Simulation summary

orthorhombic ScO(OH) (scandium oxyhydroxide) in Cmc2$_1$ by HSE06 with spin-orbit coupling → valley splitting of the valence edge in HSE06 0.000 meV
tetragonal LiGaO$_2$ (lithium gallate) in I-42d by a calculation of effective masses (r2SCAN on HSE06's structure, without spin-orbit coupling) → hole mass in the lightest direction 2.05 mₑ, hole mass in the heaviest direction 2.48 mₑ, holes' distance to the next band at their edge 0.00 eV, electrons' least distance to the next band, among the states near their edge 3.03 eV, holes' least distance to the next band, among the states near their edge 0.00 eV